First-principles data

crystal & symmetry & theory & result \\
\hline
MgCa$_2$NP & P4/mmm & PBEsol & bulk modulus 76 GPa \\
Ruddlesden-Popper Ba2SnO4 & I4/mmm & PBEsol+D3(BJ) & mean electronic relative permittivity 4.378; long-wavelength refractive index (mean over directions) 2.092; birefringence (extraordinary less ordinary index) 0.026 \\